DFT results

OFR2 predicts that the Ti2VPd8(100) surface (No. 12) (thickness t = 13.1 Å) (remark: doubtful: it includes the strain energy of another functional's geometry) has a surface formation energy of 2.2 J/m2.

GGA-PBEsol gives the point defect Vac_O⁰ in tetragonal zirconium oxysulfide (No. 129) (relative to the pure elements, supercell of 24 atoms) a formation energy of 4.5 eV.

PET-OMat-S (machine-learned potential) gives the V3W(110) surface (No. 225) (thickness t = 4.3 Å) a surface formation energy of 2.6 J/m2.

r²SCAN gives P substituting for Se (site 1 of 3) in Cu3SbSe4 (Pmn21) (1 in 16) a substitution energy of 0.6 eV.

HISS predicts that the ordered Cd0.2Zn0.8Se0.4Te0.6(11-20) surface (No. 160) (thickness t = 6.3 Å) has a calculated band gap of 2.9 eV.

r²SCAN gives the Cu2ZnO3(100) surface (No. 59) (thickness t = 7.8 Å) a surface formation energy of 0.9 J/m2.

GGA-PBEsol predicts that the point defect S_O (site 2 of 2) in Y3ScO6 (No. 148) (1/24 substitution) has a substitution energy of 3.2 eV.

MACE-MPA-0 (machine-learned potential) predicts that HfTi2Fe3IrRh2Ga3 (No. 8) has a bulk modulus K of 186 GPa.

HSE06 predicts that the point defect Sc_Ti⁰ in Sc3Ti2TaN6 (No. 12) (36-atom supercell) has a density of states N(E) averaged over approximately EF ± 0.4 eV of 0.236 states/eV per atom.

HSE06 gives the (001) surface of orthorhombic LaYO3 (Pnma) (5.8 Å film) an ionisation energy of 6.1 eV.

HSE06 gives a neutral N vacancy (site 1 of 3) in Hf3Zr3CN3 (Cm) (30-atom cell, from the pure elements) (remark: doubtful: it includes the strain energy of another functional's geometry) a formation energy of 3.6 eV.

GGA-PBEsol predicts that the TiCoAl(10-10) surface (No. 189) (thickness t = 13.9 Å) has a net magnetic moment μ of 0.0 μ_B/atom.

vdW-DF2 gives the LaRuSi2(010) surface (No. 11) (thickness t = 6.1 Å) a density of states N(E) averaged over approximately EF ± 0.2 eV of 0.637 states/eV per atom.

BLYP predicts that the Nb4VRu(101) surface (No. 123) (thickness t = 9.0 Å) (remark: doubtful: it includes the strain energy of another functional's geometry) has a surface formation energy of 1.9 J/m2.

SevenNet-0 (machine-learned potential) predicts that BaAu3Ge (P4/nmm) (remark: doubtful: it relaxed to a cell whose proportions differ from the given one's by over 8%) has a ΔEf of -0.6 eV atom⁻¹.

HSE06 gives the point defect Sn_In in MgLaAgIn (No. 216) (1/8 substitution) a density of states N(E) averaged over approximately EF ± 0.4 eV of 0.343 states/eV per atom.

GGA-PBEsol gives Ta substituting for Ge in chalcopyrite ZnGeAs2 (I-42d) (1 in 8) a substitution energy of 1.4 eV.

BEEF-vdW predicts that Br substituting for Se (site 1 of 4) in Zn3In2Se6 (R3) (1 in 18) has a substitution energy of 0.6 eV.

GGA-PBEsol gives the Ba2Sr6Au(111) surface (No. 225) (thickness t = 21.1 Å) a workfunction of 2.6 eV.

HSE06 predicts that a film with its surfaces parallel to the (100) planes of Fe2CoPdNi2 (slab thickness of about 11 Å, surface indexed in the ordered cell) has a net magnetic moment μ of 1.7 μ_B/atom.

optB86b-vdW predicts that a film with its surfaces parallel to the (110) planes of ScPt2In (thickness ≈ 7 Å, Al substituted for the outermost In) (remark: doubtful) has a density of states N(E) averaged over approximately EF ± 0.2 eV of 0.366 states/eV per atom.

GGA-PBEsol predicts that the point defect Sn_In (site 2 of 2) in Sc12ZrIn3 (No. 123) (1/6 substitution) has a density of states N(E) averaged over approximately EF ± 0.4 eV of 1.382 states/eV per atom.

GGA-PBEsol gives Zr3Pt4 (No. 148) a density of states N(E) averaged over approximately EF ± 0.4 eV of 0.653 states/eV per atom.

r²SCAN gives Ag3SbF12 (No. 2) a length of lattice vector a of 5.346 Å, a b-axis length of 5.706 Å and a c of 7.914 Å.

r²SCAN+D3(BJ) predicts that a 2D form of Zr3TaSe8 (No. 166) (number of layers: 2) has a mean nearest-neighbour distance of 2.635 Å, a distance between the outermost atomic planes of 9.588 Å and an avg. interlayer spacing of 6.365 Å.

SevenNet-l3i5 (machine-learned potential) gives a neutral W vacancy (site 2 of 2) in NbW3S6Se2 (P-6m2) (36-atom cell, from the pure elements) (remark: doubtful: it includes the strain energy of another functional's geometry) a formation energy of 4.6 eV.

GGA-PBEsol predicts that the point defect In_Pt (next to 6 Te) in mitrofanovite Pt3Te4 (1/12 substitution) has a substitution energy of 1.1 eV.

r²SCAN-L predicts that the point defect Cl_S (site 2 of 3) in ordered Hg0.5Zn0.5S0.75Se0.25 (No. 6) (1/12 substitution) has a calculated largest eigenvalue gap in the neighborhood of the Fermi level of 0.493 eV and a calculated E_gap (HOMO-LUMO) of 0.000 eV.

r²SCAN gives the (100) surface of In4SbSe3 (I4/mmm) (5.9 Å film) a mean nearest-neighbour distance of 2.828 Å, a slab thickness between the outermost nuclei of 4.149 Å and a minimum interatomic distance of 2.792 Å.

PET-MAD-S 1.6 (machine-learned potential) predicts that the point defect Bi_Te (site 3 of 4) in Cd3SeTe2 (No. 8) (1/12 substitution) has a substitution energy of 1.8 eV.

HSE06 gives BaCdSe2O8 (No. 2) a calculated band gap of 5.0 eV.

r²SCAN predicts that Mn2Rh9Cu (No. 123) has a density of states N(E) averaged over approximately EF ± 0.4 eV of 1.239 states/eV per atom, a degree of spin polarisation around EF of 33.19 % and a max. atomic spin moment ms of 3.811 Bohr magnetons.